First-principles data

Sr2WO5 (P1) was studied in HSE06 hybrid DFT, where its net magnetization equals 0.0 μB/atom.
Within r2SCAN meta-GGA, hexagonal SnRh3 (P63/mmc) is found to have a net magnetization of 0.0 μB/atom.
Nb2VC2 (C2/m) was studied in r2SCAN meta-GGA, where its net magnetization equals 0.0 μB/atom.
tetragonal LiBrO4 (I-4) was studied in r²SCAN+rVV10, where its net magnetization equals 0.0 μB/atom.